{"formula": "F on O's site in amorphous In-Zn oxide (In:Zn = 1:5)", "case": "mean over sites", "xc": "DD-PBE0", "remark": "a learned potential made the glass; not checked against measurements; a lower hop is often missed; one hop doesn't show how mobile it is; the sites that gave a value needn't be typical", "minimum migration barrier for a single F hop in the +1 charge state [eV]": 1.61}
{"formula": "the gas-phase abstraction Ni(Me-amd)2 + OH → Ni(CH3NC(CH2)NCH3)(Me-amd) + H2O", "case": "Me-amd: N,N'-dimethylacetamidinate", "xc": "PBE0-D3(BJ)//ωB97X-D3(BJ)", "remark": "the same calculation in ωB97M-V missed its lab check on activation energies", "enthalpy of the doublet transition state relative to the separated reactants at 298 K [kJ/mol]": -77.4}
{"formula": "Ruddlesden-Popper Sr₅Ti₄O₁₃ supercell (2 f.u.) in which Ca replaces 1 of the Sr atoms", "case": "stress-free cell, P1, ideal RP setting with a ≤ b", "xc": "LDA", "remark": "the same calculation in r2SCAN+rVV10 missed its lab check; the cell is polar, so this may be a frozen ferroelectric's response", "soft-mode frequency along the a axis [cm^-1]": 73, "ω_soft (E ∥ b) [cm^-1]": 107, "soft phonon frequency for polarization along c [cm^-1]": 238, "Δε_soft/ε_ion along a": 0.11, "fraction of the b-axis ionic permittivity due to the soft mode": 0.22, "relative contribution of the soft mode to the lattice dielectric constant along c": 0.11}
{"formula": "Si-Si bond cleavage in Si(OH)₃-Si(SiH₃)₃ (a cluster model of silicon) by HF₂⁻ in aqueous solution", "case": "extra explicit waters: 3, etchant: 1 M, mechanism: associative", "xc": "ωB97M-V/SMD//B3LYP-D4", "remark": "this method missed its lab check", "electronic energy of the exit-channel complex relative to the separated-reactant asymptote [kJ/mol]": -163.4}
{"formula": "the aqueous equilibrium [NbO(C2H3O2)(OH)2(H2O)2] + C2H4O2 ⇌ [NbO(C2H3O2)(C2H4O2)(OH)2(H2O)] + H2O", "case": "ligand, in any protonation state: acetate", "xc": "ωB97M-V/SMD//B3LYP-D4 with 12 explicit outer waters plus a DLPNO-CCSD(T) correction found without them", "remark": "not checked against measurements, and ωB97M-V/SMD's mean absolute error on binding constants is 2.5 log units", "log10(Keq) at T = 25 °C": -1.2}
{"formula": "tetragonal rutile SnO₂", "case": "complex formed by Sb replacing Sn and the Sn vacancy, charge -2, spin 1/2, about C1 symmetry, nucleus: Sb with 6 O at 1.88 to 2.07 Å, part of the defect, 5.11 Å from the atom with the most spin", "xc": "r²SCAN on HSE06 geometries", "remark": "not fully relaxed", "spin density integrated over the atom's Voronoi cell [electrons]": 0.000}
{"formula": "hexagonal SiC (4H, P6₃mc) containing 7.6×10²⁰ Bi atoms/cm³ in place of 1.56% of the C atoms", "case": "neutral dopants periodically arranged on hexagonal sites (4 Si neighbors, symmetry 3m), undoped lattice constants from r2SCAN, SOC omitted", "xc": "HSE06 on r²SCAN geometries", "remark": "not checked against measurements; another form is close in energy, and other methods may prefer it", "zone-folding-corrected Fermi velocity ratio vF(doped)/vF(undoped band)": 0.95, "fraction of spectral weight remaining in the unfolded band at the Fermi surface (FS) [%]": 92, "Bi character of the band at the Fermi surface [%]": 2.7, "percentage contribution of the replaced atom to the undoped band at the Fermi level [%]": 0.3}
{"formula": "orthorhombic RhSi", "sg": "Pnma", "case": "Y replacing Rh", "xc": "optB86b-vdW on r²SCAN geometries", "remark": "not checked against measurements; may not be converged with the cell's size", "Y impurity formation energy, referenced to bulk Y and bulk Rh [eV]": 2.35}
{"formula": "zircon-type HfSiO₄", "case": "Mn replacing Hf, charge -1, spin 2, about C2v symmetry, nucleus: Mn with 6 O at 1.97 to 2.22 Å, part of the defect and with the most spin", "xc": "HSE06", "remark": "not checked against measurements", "manganese-55 quadrupolar coupling constant [MHz]": 57.5, "nuclear quadrupole coupling asymmetry η": 0.37}
{"formula": "interstitial H in the near-interface region of the HfO₂/In-terminated InP(001) system", "case": "6.2 Å into the InP from interface 2, the lower cation-terminated (001) face of InP against HfO2, bonded to 1 P at charge +1, bonded to 1 In at charge -1", "xc": "HSE06", "remark": "one site in one model; its depth differs with its charge; this method missed its lab check", "defect effective U parameter centered on charge state 0 [eV]": -0.73}
{"formula": "Ga-Zn-O in the amorphous phase (Ga:Zn at. ratio 1:1)", "case": "Zn atom (neighbours O at 1.87, 1.95, 1.97 and 2.45 Å; nearest metal Zn at 2.74 Å; 2.5 Å from the defect) at an O vacancy (charge +2; the missing O was bonded to 4 Zn; nearest metals Zn at 2.3 Å, Zn at 2.5 Å, Zn at 2.7 Å, Zn at 2.7 Å and Ga at 3.3 Å)", "xc": "r2SCAN", "remark": "not checked against measurements; a learned potential made the glass; without the cell's charged background, about 0.2 eV higher per unit of positive charge; with the core hole its sign may differ", "initial-state contribution to the Zn 1s binding energy shift from the average over Zn atoms in the defect-free film [eV]": 0.90, "initial-state Zn 1s core-level binding energy shift relative to the same atom in the defect-free structure [eV]": 0.78}
{"formula": "aqueous hydrolysis of the Si-O bond of the silicon cluster model SiH(SiH₃)₂-OH", "case": "associative reaction in pure water with 3 more waters included explicitly", "xc": "ωB97M-V/C-PCM//B3LYP-D4", "remark": "this method missed its lab check; the change with temperature is unreliable", "log10 of the pseudo-first-order Eyring rate constant per bond in s⁻¹ at 80 °C in pure water": -3.4, "log10 of the pseudo-first-order Eyring rate constant per bond in s⁻¹ at 160 °C in pure water": -2.1}
{"formula": "α-Al₂O₃", "sg": "R3̄c", "case": "complex formed by Zn replacing Al and Zn replacing Al, charge +1, spin 3/2, about C1 symmetry, nucleus: Zn with 6 O at 1.92 to 2.14 Å, part of the defect, 2.05 Å from the atom with the most spin", "xc": "DD-PBE0 on HSE06 geometries", "remark": "the ground state is unsure; the isotropic part lacks core polarization", "⁶⁷Zn Fermi contact parameter a [MHz]": -42.0, "axial component (A∥ − A_iso)/2 of the ⁶⁷Zn hyperfine tensor [MHz]": 2.36}
{"formula": "hexagonal Al₃Ir", "sg": "P6₃/mmc", "case": "freestanding 3.1-nm-thick (0001)-oriented thin film, 24-atomic-layer slab with two Al-terminated surfaces, each cleaved 1.32 Å above the underlying mixed Al–Ir layer", "xc": "PBEsol on rescaled r²SCAN geometries", "maximum magnetic moment per atomic site [μB]": 0.12, "algebraically smallest magnetic moment on any atom (largest moment defined as positive) [μB]": 0.00, "net total of the atom-resolved magnetic moments (32-atom cell) [μB]": 0.46}
{"formula": "amorphous In-Zn oxide (In:Zn = 2:1)", "case": "O atom (bonded to 2 In and 2 Zn; 2.90 Å from the defect) at an O vacancy holding two H (charge 0; as two H on metals; the missing O was bonded to 2 In and 2 Zn; nearest metals Zn at 2.1 Å, In at 2.3 Å, In at 2.5 Å, In at 3.0 Å and Zn at 3.3 Å)", "xc": "LAK on r²SCAN geometries", "remark": "such values missed their lab check; a learned potential made the glass; includes a lasting rearrangement of the glass; the sign means little, as η is near 1", "¹⁷O quadrupole coupling constant (C_Q) [MHz]": 1.40}
{"formula": "tetragonal BaTiO₃", "case": "Nb replacing Ba, growth conditions chosen to minimise the dopant's formation energy, chemical potentials of -0.14 eV (Nb) and -2.29 eV (Ba) referenced to the elements", "xc": "r²SCAN with HSE06 band edges", "remark": "the perfect host is probably unstable at 0 K; not checked against measurements", "formation energy (charge +3, Fermi level at VBM) [eV]": -6.59, "formation energy with the Fermi level at midgap [eV]": -1.63}